DFT results

ωB97M-V//r2SCAN+rVV10 gives the reaction O-[C3H9Si]* + AlH3(NMe3) → O-AlH2(NMe3)* + [C3H9Si]H (AlH3(NMe3) = trihydrido(trimethylamine)aluminium) at a full inhibitor layer of (dimethylamino)trimethylsilane (bound by SiMe3(NMe2) + H* → SiC3H9* + C2H7N; 0.7 per nm²) on methylated amorphous SiO2 with 2.8 Si-CH3/nm² and 1.4 OH/nm² (model of SiOCH) (1.45 nm² surface unit cell) (remark: not checked against measurements; one patch of a glass that a learned potential made; the slab may have a lower form) a ΔE_r for forming the adsorbed products from the non-interacting reactants of -0.96 eV and a reaction energy including product desorption, relative to the separated reactants of -0.62 eV.
r2SCAN+rVV10 gives the reaction O-H* + MoO2Cl2 → O-MoO2Cl* + HCl at a full inhibitor layer of bis(dimethylamino)dimethylsilane (bound by SiMe2(NMe2)2 + H* → SiC4H12N* + C2H7N; 1.7 per nm²) on amorphous HfO2 with 6.7 OH per nm² (1.19 nm² cell) (remark: not checked against measurements; one patch of a glass that a learned potential made) a reaction energy including product desorption, relative to the separated reactants of -0.88 eV.